hexagonal Ga2SeS (P-6m2), under biaxial strain of -2.4% in the (0001) plane / HSE06@PBE / theoretical bandgap: 2.29 eV
ZrMo3N4 (P-3m1), at 6 GPa / DFT-LDA / average DOS within approximately ±0.2 eV of the Fermi level: 0.377 states/eV per atom
tetragonal Pb2ZrHfO6 (P4/mmm) / GGA-PBE / mean atomic volume: 14.5 Å³/atom
cubic FeCoAgPb (F-43m), at 12 GPa / CHGNet 0.3.0 (machine-learned potential) / mean atomic volume: 15.4 Å³/atom